At the PET-OMat-S (machine-learned potential) level, Ir6NbW (P-3m1, trigonal) shows a formation energy of -0.50 eV/atom.